tetragonal AsErSeZn [P4/nmm], (001) face by r2SCAN meta-GGA → surface formation energy 0.50 J m⁻²
scheelite-type DyNaO8W2 [I-4], (213) face by r2SCAN meta-GGA → surface formation energy 0.79 J m⁻²
monoclinic O32SiTi7Zn16 [C2/m], (22-1) face by r2SCAN meta-GGA (remark: may be polar) → surface formation energy 1.40 J m⁻²
tetragonal Mg3SnTe16Zn12 [I-4m2], (100) face by r2SCAN meta-GGA → surface formation energy 0.26 J m⁻²
monoclinic Br4RbTm [C2/c], (33-1) face by r²SCAN+rVV10 → surface formation energy 0.18 J m⁻²
hexagonal FeGa2Zr6 [P-62m], (11-21) face by r2SCAN meta-GGA → surface formation energy 1.73 J m⁻²
hexagonal Nb3SSe3 [P63/m], (11-20) face by r²SCAN+rVV10 → surface formation energy 1.00 J m⁻²
tetragonal CoIr [I41/amd], (101) face by r2SCAN meta-GGA → surface formation energy 2.47 J m⁻²
monoclinic Ga2Mn3O8 [C2/m], (100) face by r²SCAN+U+rVV10 → surface formation energy 1.34 J m⁻²
tetragonal KNaNbO5Pr [P4/nmm], (101) face by r2SCAN meta-GGA → surface formation energy 0.66 J m⁻²
orthorhombic BaGaLaO4 [P212121], (101) face by r2SCAN meta-GGA → surface formation energy 1.09 J m⁻²
Ba2HfO4 [I4/mmm], (001) surface by r²SCAN+rVV10 → surface formation energy 0.73 J m⁻²